Rh adatom on porous free-standing graphene lacking one six-atom ring, with 6 in-plane O atoms taking the place of the rim atoms by RPBE on r2SCAN+rVV10 geometries (remark: not checked against measurements) -> energy barrier for passing through the monolayer from the landing site 1.63 eV
amorphous Al<sub>2</sub>O<sub>3</sub> (7.2 F nm⁻²), reaction Al(CH3)3* → Al vacancy + Al(CH3)3(g) at a top Al atom (originally bonded to 2 O and 2 F), simulation cell with a 1.11 nm² cross-section parallel to the surface by rev-vdW-DF2//r2SCAN+rVV10 (remark: not checked against measurements; a state may be metastable; one patch of a glass that a learned potential made; the surface is metastable, as it has a lower form) -> energy change on desorption of the etch product 1.19 eV